Simulation summary

Q: What does RPBE//rev-vdW-DF2 give for the reaction Ru(Me-amd)2(CO)2* → Ru(CH3NC(CH3)NCH2)(Me-amd)(CO)2* + H* on Ru(0001) precovered with 5.0 O per nm² (1.59 nm² cell, Me-amd: N,N'-dimethylacetamidinate)?
A: The transition-state energy relative to the gas-phase reactant is 0.94 eV and the change in transition-state energy from the clean surface, with both energies relative to the gas is 1.26 eV.

Q: What does r²SCAN+rVV10//rev-vdW-DF2 give for the reaction MoO2(acac)2* → MoO2(acac)* + acac* on Mo(110) precovered with 24.0 B per nm² (1.75 nm² cell, acac: acetylacetonate) (remark: the same calculation in rev-vdW-DF2 missed its lab check on clean surfaces' barriers; the search may have missed a lower arrangement of the layer; the saddle is mainly another motion than the bond's breaking)?
A: The transition-state energy relative to the gas-phase reactant is -2.00 eV.

Q: What does RPBE//rev-vdW-DF2 give for the elementary step CH$_{3}$OH* ⟶ CH$_{3}$O* + H* on an Ir(111) surface precovered with hexafluoroacetylacetonate at 1.9 nm⁻² (1.61 nm² cell, hfac: hexafluoroacetylacetonate) (remark: the barrier may be too high, as the path starts above the reactants' lowest state; any barrier to entering the layer is left out)?
A: The transition-state energy relative to the gas-phase reactant is 1.47 eV.

Task: estimate the optB88-vdW//rev-vdW-DF2 result for the reaction Rh(C2H4)2(Cp)* → Rh(cyclo[CCHCHCHCH])(C2H4)2* + H* on Rh(211) precovered with 11.2 H per nm² (slab area 1.78 × 10⁻¹⁴ cm² per cell) (remark: the same calculation in rev-vdW-DF2 missed its lab check on clean surfaces' barriers).
Answer: transition-state energy relative to the gas-phase reactant -1.29 eV